First-principles data

Within r2SCAN, Mg2Rh3Al5 (space group R-3m) is found to have a magnetic moment per atom of 0.00 μ_B/atom.